rhombohedral Y₃N₂(112̄0) slab (R3̄m), 3.5 Å film by HSE03 -> density of states within about 0.2 eV of the Fermi energy 0.763 states/eV per atom